| formula | space group | case | theory | remark | result |
|---|---|---|---|---|---|
| W2SeS3 | Pm, #6 | S-site F, Wyckoff 1b, (x, y, z) = (-0.0, 0.5, 0.75) | r2SCAN+rVV10 with HSE06 band edges | - | zero phonon line (hole capture at charge 0) 0.80 eV; relaxation energy (hole capture at charge 0) 0.42 eV; mean phonon energy (hole capture at charge 0) 21 meV; lower bound on the Huang Rhys factor (hole capture at charge 0) 19.7; classical barrier to nonradiative capture (hole capture at charge 0) 0.09 eV; emission peak if radiative (hole capture at charge 0) 0.38 eV |
| lutetium aluminum garnet | Ia-3d, #230 | Al self-interstitial | r2SCAN with HSE06 band edges | further charges may be stable | zero phonon line (hole capture at charge +2) 4.94 eV; relaxation energy (hole capture at charge +2) 2.17 eV; mean phonon energy (hole capture at charge +2) 55 meV; classical barrier to nonradiative capture (hole capture at charge +2) 0.89 eV; emission peak if radiative (hole capture at charge +2) 2.77 eV; emission width at 300 K (hole capture at charge +2) 0.92 eV |
| wurtzite AlN | P63mc | interstitial Cr | HSE06 hybrid DFT | - | zero phonon line (hole capture at charge +1) 2.87 eV; relaxation energy (hole capture at charge +1) 0.68 eV; mean phonon energy (hole capture at charge +1) 91 meV; lower bound on the Huang Rhys factor (hole capture at charge +1) 7.5; classical barrier to nonradiative capture (hole capture at charge +1) 1.75 eV; emission peak if radiative (hole capture at charge +1) 2.19 eV |
| Ag2Al2Se3S | C2 | F on S's site | r2SCAN with HSE06 band edges | - | zero phonon line (hole capture at charge -1) 1.34 eV; relaxation energy (hole capture at charge -1) 0.43 eV; mean phonon energy (hole capture at charge -1) 24 meV; lower bound on the Huang Rhys factor (hole capture at charge -1) 18.2; classical barrier to nonradiative capture (hole capture at charge -1) 0.47 eV; emission peak if radiative (hole capture at charge -1) 0.90 eV |